compound  symmetry  system  functional  result
trigonal Zn2STe  P3m1  -  PET-MAD-S 1.6 (machine-learned potential)  highest Gamma-point phonon wavenumber of the calculated cell 299.2 cm⁻¹
cubic Si5Ge3  P-43m  -  GFN1-xTB (tight binding)  highest Gamma-point phonon wavenumber of the calculated cell 411.9 cm⁻¹; mixing enthalpy (reference states: Ge and Si, both in space group Fd-3m) -67.58 meV atom⁻¹
ferroelectric LiTaO3  R3c  -  MACE-MPA-0+D3(BJ) (machine-learned potential)  highest Gamma-point phonon wavenumber of the calculated cell 906.1 cm⁻¹
cubic Mg3ZnO4  Pm-3m  -  DFT (PBEsol)  highest Gamma-point phonon wavenumber of the calculated cell 516.6 cm⁻¹; alloy formation enthalpy from the Fm-3m parent compounds MgO and ZnO -6.066 meV atom⁻¹
YIn3N4  Pm-3m  -  PET-OMat-S (machine-learned potential)  highest Gamma-point phonon wavenumber of the calculated cell 466.6 cm⁻¹; alloy formation enthalpy from the Fm-3m parent compounds YN and InN 20.01 meV atom⁻¹
BiSb3O4Br4  -  2D form  PET-OMat-S (machine-learned potential)  highest Gamma-point phonon wavenumber of the calculated cell 500.9 cm⁻¹
Zr3ClF5  -  2D form  DFT (PBEsol)  highest Gamma-point phonon wavenumber of the calculated cell 492.0 cm⁻¹
zincblende SiGe  F-43m  -  PW91  highest Gamma-point phonon wavenumber of the calculated cell 401.4 cm⁻¹; mixing enthalpy (reference states: Ge and Si, both in space group Fd-3m) 32.74 meV atom⁻¹
cubic Sn5Si3  P-43m  -  DFT (PBEsol)  highest Gamma-point phonon wavenumber of the calculated cell 326.9 cm⁻¹; mixing enthalpy (reference states: Si and Sn, both in space group Fd-3m) 141.9 meV atom⁻¹
cubic NaBaPbReO6  F-43m  -  WC  highest Gamma-point phonon wavenumber of the calculated cell 836.3 cm⁻¹
orthorhombic InAlSb2  Pmn2_1  -  DFT-LDA  highest Gamma-point phonon wavenumber of the calculated cell 311.3 cm⁻¹
monoclinic Al2PSb  Cm  -  DFT (PBEsol)  highest Gamma-point phonon wavenumber of the calculated cell 413.7 cm⁻¹
zinc-blende GaN  F-43m  -  r2SCAN meta-GGA  highest Gamma-point phonon wavenumber of the calculated cell 688.3 cm⁻¹
TaAl4  C2/m  -  PET-OMAD-S (machine-learned potential)  highest Gamma-point phonon wavenumber of the calculated cell 355.2 cm⁻¹
HfTiS6  -  2D form  DFT (PBE)  highest Gamma-point phonon wavenumber of the calculated cell 550.1 cm⁻¹; enthalpy of mixing from the two-dimensional end members HfS3 and TiS3 of the same structure type 10.61 meV atom⁻¹
tetragonal Cu6HfFeSb4  I4mm  -  MACE-MPA-0 (machine-learned potential)  highest Gamma-point phonon wavenumber of the calculated cell 191.0 cm⁻¹; alloy formation enthalpy from the P4mm parent compounds Cu3FeSb2 and Cu3HfSb2 26.53 meV atom⁻¹